According to PET-MAD-S 1.6 (machine-learned potential), SnZn3TeSe3 (Pm) has a formation energy from the elements of -0.6 eV/atom. At the DFT-PBEsol level, MgZn2Te3 (C222_1) shows a formation energy from the elements of -0.5 eV/atom. At the SevenNet-l3i5 (machine-learned potential) level, Mo3Cu2 (I4/mmm) (remark: doubtful: it relaxed to a cell whose proportions differ from the given one's by over 8%) shows a formation energy from the elements of 0.2 eV/atom. At the RPA@PBEsol level, NaMnSe2 (I-4m2) (remark: doubtful: it includes the strain energy of another functional's geometry) shows a formation energy from the elements of -0.8 eV/atom. At the DFT-r2SCAN level, Mg2LaAg (F-43m) shows a formation energy from the elements of -0.2 eV/atom. According to DFT-HSE06, Hf2ZrWN4 (Pmm2) (remark: doubtful: it includes the strain energy of another functional's geometry) has a formation energy from the elements of -1.3 eV/atom. According to DFT-PBEsol, Ga3Al2P2Bi3 (R3m) has a formation energy from the elements of 0.0 eV/atom. At the DFT-HSE06 level, Hf2LiGa (Fm-3m) (remark: doubtful: it includes the strain energy of another functional's geometry) shows a formation energy from the elements of -0.1 eV/atom. At the DFT-PBEsol level, LaOs2Al2B (P4/mmm) shows a formation energy from the elements of -0.5 eV/atom. At the optB86b-vdW level, Au3Zn (P-6m2) shows a formation energy from the elements of -0.1 eV/atom. According to WC, MgTiPtPd (F-43m) has a formation energy from the elements of -0.8 eV/atom. At the DFT-r2SCAN level, Cu2GeO3 (Imm2) shows a formation energy from the elements of -1.0 eV/atom. According to DFT-PBEsol, SrCaSi (P4_2/mmc) has a formation energy from the elements of -0.4 eV/atom. According to DFT (LDA), Ba2Lu2O5 (P4/mmm) (remark: doubtful: it includes the strain energy of another functional's geometry) has a formation energy from the elements of -3.4 eV/atom. According to TM, TaTiRu3Co3 (P4mm) has a formation energy from the elements of -0.2 eV/atom. According to PET-OMat-S (machine-learned potential), HfZrNi4Al2 (P-6m2) has a formation energy from the elements of -0.6 eV/atom.